First-principles data

compound & system & method & remark & C 1s BE (vs. E$_{vac}$ of the adsorbate-free surface, one-point calibration to experiment) [eV] \\
\hline
dehydrated amorphous SiO$_2$ with strained, exposed Si sites and 1.4 free OH/nm² & C atom (bonded to 3 H and Si; C-Si 1.86 Å; one of 2 alike) of intact adsorbed SiMe3(NMe2), coverage 0.69 per nm² & HSE06 ΔSCF on r²SCAN+rVV10 geometries & its lab check passed, but had no case like this; one small patch, and a learned potential made the glass; the surface is metastable, as it has a lower form & 290.50 \\
clean monoclinic HfO$_2$(-111) slab & C atom (bonded to 3 H and C; one of 2 alike) of intact adsorbed Ru(EtCp)2, coverage 0.76 per nm² & PBEsol ΔSCF on r²SCAN+rVV10 geometries & its lab check passed, but had no case like this & 290.28 \\